Simulation summary

According to r²SCAN+D3(BJ), an ultrathin sheet of hafnium tin sulfide (Hf2SnS6) in P-31m, No. 162 (thickness of 3 layers) has a computed band gap of 1.01 eV.
At the SevenNet-0 (machine-learned potential) level, a neutral Sc vacancy in ScHfPtPd in F-43m (32-atom cell, from the pure elements) shows a defect formation energy of 1.58 eV.
At the SevenNet-l3i5 (machine-learned potential) level, Al-site Si in lead aluminum tantalum oxide (Pb2AlTaO6) in R-3, No. 148 (1-in-4 replacement) shows a substitution energy of 1.63 eV.
At the PET-OMat-S (machine-learned potential) level, a (11-20) slab of intermetallic Co2NiAl3 in P3m1, No. 156 (film 5.4 angstroms in thickness) shows a surface energy of 1.55 J/m2.
At the DFT (PBEsol) level, rubidium potassium chloride (RbK2Cl3) in Immm, No. 71 shows a shear modulus (Hill average) of 9.34 GPa, a Young's modulus (Hill average) of 23.84 GPa and a Poisson's ratio (Hill average) of 0.277.
According to DFT (PBEsol), intermetallic Cu4Li3 in C2/m, No. 12 has a computed band gap of 0.00 eV.
According to r2SCAN meta-GGA, Ga-site Pb (site 1 of 3) in intermetallic La2Pd3InGa4 in C222, No. 21 (1-in-12 replacement) has a density of states within about 0.4 eV of the Fermi level of 0.507 states/eV per atom.
According to PBEsol+DMFT, La-site Zr in RuLaAsO in P4/nmm, No. 129 (12.5% Zr doping) has a largest lasting moment of a d shell in the paramagnet of 0.061 μB and a largest instantaneous moment of a d shell of 1.471 μB.
According to HSE06 hybrid DFT, intermetallic Ta6CrGa in Pm-3, No. 200 has a net moment of 0.11 μB/atom.
According to MACE-MPA-0 (machine-learned potential), CaNi4Sn6 in I-42m has a lowest optical phonon at the zone centre (negative if imaginary) of 47.27 cm⁻¹.
According to PET-OMat-S (machine-learned potential), Al-site In (site 2 of 3) in intermetallic MoAl5 in P6_322, No. 182 (1-in-30 replacement) has a substitution energy of 1.26 eV.
According to r2SCAN meta-GGA, a (10-10) slab of magnesium sulfide (MgS) in P6_3mc, No. 186 (film 6.9 angstroms in thickness) has a surface energy of 0.71 J/m2.
According to HSE06 hybrid DFT, Al-site Pb (site 1 of 2) in indium aluminum phosphide (In3Al2P5) in Cm, No. 8 (1-in-6 replacement) (remark: doubtful: the k-mesh, or the interpolation on it, may be too coarse) has a net spin moment of the cell of 1 μB and a largest spin moment on one atom of 0.107 μB.
At the MS-B86bl level, the (100) surface of CaScTaIr2 in I-4m2 (8.7 Å film) shows a density of states within about 0.2 eV of the Fermi level of 0.842 states/eV per atom.
According to HSE06 hybrid DFT, a (10-10) slab of zirconium copper arsenide (Zr6CuAs2) in P-62m, No. 189 (film 6.4 angstroms in thickness) has a computed band gap of 0.00 eV.
At the r2SCAN meta-GGA level, a (100) slab of intermetallic VIr8Ni2 in C2/m, No. 12 (film 19.5 angstroms in thickness) shows a work function of 4.82 eV.
At the DFT (PBEsol) level, Pd-site Cu (next to 8 Pd and 4 W) in intermetallic WPd7 in I4/mmm, No. 139 (7.14% Cu doping) shows a density of states within about 0.4 eV of the Fermi level of 0.852 states/eV per atom.
At the DFT (PBEsol) level, a (100) slab of tetragonal SFRO (film 5.5 angstroms in thickness) (remark: doubtful) shows a surface energy of 0.98 J/m2.
According to HSE06 hybrid DFT, Ho-site Sc in Bi2HoO4Cl in P4/mmm, No. 123 (1-in-4 replacement) (remark: doubtful) has a computed widest gap near the Fermi level of 2.482 eV.
At the r²SCAN+D3(BJ) level, intermetallic Nb16CuRh15 in I4/mmm, No. 139 shows a density of states within about 0.4 eV of the Fermi level of 0.809 states/eV per atom.
According to r2SCAN meta-GGA, La6AgGa in I4/mmm has a volume of 31.7 Å³/atom.
According to HSE06 hybrid DFT, O-site F (site 1 of 7) in thorium tantalum oxide (ThTa2O7) in C2/m, No. 12 (1-in-28 replacement) (remark: doubtful: it includes the strain energy of another functional's geometry) has a substitution energy of 1.12 eV.
According to DFT (PBEsol), a (111) slab of intermetallic Ti3Ga (approx. thickness 9 Å, Zn instead of the outermost Ga) has a density of states within about 0.2 eV of the Fermi level of 1.192 states/eV per atom, a spin polarisation near the Fermi level of 1.97 % and a largest spin moment on one atom of 0.160 μB.
According to rVV10, an ultrathin sheet of Ta2Te2Se in C2/m, No. 12 (thickness of 2 layers) has a computed band gap of 0.00 eV.